Computed values

rutile palladium dioxide | r2SCAN meta-GGA | bare Drude plasma energy: 3.10 eV | lowest of the three principal unscreened plasma energies: 2.99 eV | lowest bulk plasmon energy: 8.84 eV | solar energy absorption of an opaque layer: 63 % | visible light transmission (VLT) through a 10 nm film: 49 % | hyperbolic bandwidth: 0.00 eV
Ca3Au4Ga4 (space group Immm) | r2SCAN meta-GGA | bare Drude plasma energy: 4.61 eV | lowest of the three principal unscreened plasma energies: 4.37 eV | lowest bulk plasmon energy: 12.34 eV | plasmonic figure of merit −ε′/ε″ at 633 nm: 0.54 | solar energy absorption of an opaque layer: 35 % | visible light transmission (VLT) through a 10 nm film: 32 %
orthorhombic Ti3PN (space group Cmcm) | r2SCAN meta-GGA | bare Drude plasma energy: 3.06 eV | lowest of the three principal unscreened plasma energies: 2.25 eV | lowest bulk plasmon energy: 7.25 eV | plasmonic figure of merit −ε′/ε″ at 633 nm: 0.10 | solar energy absorption of an opaque layer: 42 % | visible light transmission (VLT) through a 10 nm film: 24 %
rhombohedral Hf4TaC5 (space group R-3m) | r2SCAN meta-GGA | bare Drude plasma energy: 4.54 eV | lowest of the three principal unscreened plasma energies: 4.23 eV | lowest bulk plasmon energy: 21.97 eV | solar energy absorption of an opaque layer: 53 % | visible light transmission (VLT) through a 10 nm film: 34 % | hyperbolic bandwidth: 0.00 eV
tetragonal TiRuPdAl (space group P4mm) | r2SCAN meta-GGA | bare Drude plasma energy: 3.48 eV | lowest of the three principal unscreened plasma energies: 1.51 eV | lowest bulk plasmon energy: 17.42 eV | solar energy absorption of an opaque layer: 48 % | visible light transmission (VLT) through a 10 nm film: 23 % | hyperbolic bandwidth: 0.00 eV
monoclinic Hf2Ti2N3 (space group C2/m) | r2SCAN meta-GGA | bare Drude plasma energy: 3.76 eV | lowest of the three principal unscreened plasma energies: 3.26 eV | lowest bulk plasmon energy: 16.24 eV | solar energy absorption of an opaque layer: 44 % | visible light transmission (VLT) through a 10 nm film: 24 % | hyperbolic bandwidth: 0.00 eV
hexagonal ZrZnAl (space group P-6m2) | r2SCAN meta-GGA | bare Drude plasma energy: 3.91 eV | lowest of the three principal unscreened plasma energies: 2.79 eV | lowest bulk plasmon energy: 15.86 eV | solar energy absorption of an opaque layer: 49 % | visible light transmission (VLT) through a 10 nm film: 28 % | hyperbolic bandwidth: 0.00 eV
tetragonal MoFe2Pt (space group I-4m2) | r2SCAN meta-GGA | bare Drude plasma energy: 3.77 eV | lowest of the three principal unscreened plasma energies: 3.18 eV | lowest bulk plasmon energy: 12.48 eV | solar energy absorption of an opaque layer: 39 % | visible light transmission (VLT) through a 10 nm film: 13 % | hyperbolic bandwidth: 0.00 eV
tetragonal PdCuAu6 (space group P4/mmm) | r2SCAN meta-GGA | bare Drude plasma energy: 7.38 eV | lowest bulk plasmon energy: 23.67 eV | plasmonic figure of merit −ε′/ε″ at 633 nm: 0.80 | solar energy absorption of an opaque layer: 28 % | visible light transmission (VLT) through a 10 nm film: 38 % | hyperbolic bandwidth: 0.00 eV
tetragonal TaPd6Sn (space group P4/mmm) | r2SCAN meta-GGA | bare Drude plasma energy: 3.01 eV | solar energy absorption of an opaque layer: 39 % | visible light transmission (VLT) through a 10 nm film: 12 % | hyperbolic bandwidth: 0.00 eV | average interband ε₂ between 800 and 2500 nm: 36
Sc3Ru4In (space group R-3m) | r2SCAN meta-GGA | bare Drude plasma energy: 4.04 eV | lowest bulk plasmon energy: 11.72 eV | solar energy absorption of an opaque layer: 39 % | visible light transmission (VLT) through a 10 nm film: 37 % | hyperbolic bandwidth: 0.00 eV | average interband ε₂ between 800 and 2500 nm: 50
cubic Sr4MgNb3O12 (space group Im-3m) | r2SCAN meta-GGA | bare Drude plasma energy: 2.18 eV | lowest bulk plasmon energy: 1.05 eV | spectral width of the transmission window above the plasmon: 2.72 eV | solar energy absorption of an opaque layer: 80 % | visible light transmission (VLT) through a 10 nm film: 96 % | average interband ε₂ between 800 and 2500 nm: 0.08
tetragonal SrVCoAs2 (space group I-4m2) | r2SCAN meta-GGA | bare Drude plasma energy: 2.12 eV | lowest of the three principal unscreened plasma energies: 0.99 eV | lowest bulk plasmon energy: 15.39 eV | solar energy absorption of an opaque layer: 62 % | visible light transmission (VLT) through a 10 nm film: 38 % | hyperbolic bandwidth: 0.00 eV
TiTaRhAu (space group P4mm) | r2SCAN meta-GGA | bare Drude plasma energy: 3.54 eV | lowest of the three principal unscreened plasma energies: 2.22 eV | lowest bulk plasmon energy: 13.26 eV | solar energy absorption of an opaque layer: 43 % | visible light transmission (VLT) through a 10 nm film: 19 % | hyperbolic bandwidth: 0.00 eV
tetragonal Hf2ZrInN (space group P4/mmm) | r2SCAN meta-GGA | bare Drude plasma energy: 2.10 eV | lowest of the three principal unscreened plasma energies: 2.02 eV | lowest bulk plasmon energy: 16.61 eV | solar energy absorption of an opaque layer: 47 % | visible light transmission (VLT) through a 10 nm film: 22 % | hyperbolic bandwidth: 0.00 eV
hexagonal YIr6Ge4 (space group P-6m2) | r2SCAN meta-GGA | bare Drude plasma energy: 2.64 eV | lowest of the three principal unscreened plasma energies: 2.38 eV | lowest bulk plasmon energy: 21.61 eV | solar energy absorption of an opaque layer: 49 % | visible light transmission (VLT) through a 10 nm film: 24 % | hyperbolic bandwidth: 0.00 eV